DFT results

Task: estimate the DFT (PBEsol) result for brannerite-type V₂CdO₆ (No. 12) (+2% isotropic strain within the (010) plane).
Answer: calculated band gap 2.29 eV

Q: What does AM05 give for Al₂Ti₄CN (No. 164) (at 7.5 GPa)?
A: The density of states at the Fermi level is 0.468 states/eV per atom.

Task: estimate the DFT (PBEsol) result for ordered Sn₀.₅Si₀.₅O₂ (No. 5) (+0.8% [010] uniaxial strain).
Answer: d_max from Sn to its first coordination shell 1.945 Å and mean lateral strain ε_lat -0.281 %

Task: estimate the DFT (PBEsol) result for ordered Ba₀.₅Sr₀.₅ZrO₃ (No. 123).
Answer: crystal density 5.841 g cm⁻³, average nearest-neighbor distance ⟨dNN⟩ 2.239 Å, unit-cell parameter a 4.152 Å, length of lattice vector c 8.302 Å and average distance from the Zr site to its 6 nearest neighbors 2.076 Å

Task: estimate the MACE-MPA-0 (machine-learned potential) result for SnTaW₂S₈ (No. 187) (remark: doubtful: it includes the strain energy of another functional's geometry).
Answer: formation energy per atom -0.61 eV/atom

Q: What does GFN1-xTB (tight binding) give for ordered Sn₀.₂Ge₀.₄Si₀.₄ (No. 8) (+0.5% isotropic strain within the (001) plane)?
A: The volume is 24.8 Å³/atom.

Q: What does vdW-DF-cx give for spinel Cr₂CdS₄ (No. 227) (FM)?
A: The formation energy per atom is -0.92 eV/atom.

Q: What does PET-OMat-S (machine-learned potential) give for Mn₂NCl (No. 156)?
A: The lowest optical phonon frequency at Γ (imaginary shown as negative) is 73.77 cm-1.

Task: estimate the GW (G₀W₀@PBE) result for ordered Hf₀.₅Zr₀.₅S₂ (No. 164) (at 4 GPa).
Answer: calculated minimum vertical band gap 2.063 eV

Task: estimate the DFT (r2SCAN) result for Al₂In₅P₂As₅ (No. 160) (-1% [0001] uniaxial strain).
Answer: calculated band gap 0.80 eV

Q: What does DFT (PBEsol) give for Au₃Li (No. 221) (remark: doubtful)?
A: The DOS near EF (about ±0.2 eV) is 0.305 states/eV per atom and the average band velocity magnitude at EF is 7.324 10⁵ m/s.

Q: What does rigid-ion Morse (force field) give for ZrSiO₄ (No. 216) ((110) in-plane biaxial strain of -1.5%, no out-of-plane cell relaxation)?
A: The energy relative to the unstrained structure is 8.014 meV atom⁻¹ and the direction-averaged in-plane stress σip (positive for tension) is -3.611 GPa.